Simulation summary

Formula  Space group  Case  Theory  Remark  Wavenumber of the lowest-lying optical phonon at the Brillouin zone centre (negative if imaginary) [cm^-1]
Sr₂ZrO₂Se₂  No. 139  -  SevenNet-0 (machine-learned potential)  -  56.59
tantalum vanadium carbide TaV₂C₂  No. 166  -  PET-MAD-S 1.6 (machine-learned potential)  -  162.2
V-Fe-Pt-Ni compound V₂Fe₂PtNi₃  No. 107  -  r²SCAN  -  115.3
Mn3FeCo4  Pmmm  -  MEAM (force field)  -  18.57
Cd₄Mg₃S₂Se₅  No. 160  -  PET-OMat-S (machine-learned potential)  -  32.39
Ti₂SiGeO₈  No. 119  -  MACE-MPA-0+D3(BJ) (machine-learned potential)  -  108.8
Mg₂AgO₆Br  No. 146  -  SevenNet-l3i5 (machine-learned potential)  -  60.15
HfNbSeTe₃  No. 6  -  rVV10  -  72.99
TiTaIrCo5  Pmm2  -  GGA-PBEsol  -  123.8
C₅H₅NO₃  No. 62  P = 4 GPa  SevenNet-0+D3(BJ) (machine-learned potential)  -  -71.48
Mg-Ag-Al-Sn compound Mg₈Ag₆AlSn  No. 139  -  PET-OMAD-S (machine-learned potential)  doubtful: it relaxed to a cell whose proportions differ from the given one's by over 8%  53.95
MgYCu2  Fm-3m  -  GGA-PBEsol  -  83.74
Ag5Si  P-62m  -  MACE-MPA-0 (machine-learned potential)  -  64.25
Fe2Co2Ga  R-3m  -  PET-OMat-S (machine-learned potential)  -  186.0
Pd-Ni compound Pd₃Ni₅  No. 123  -  PET-OMat-S (machine-learned potential)  -  71.82
CsNa2As  R-3m  -  GGA-PBEsol  -  29.04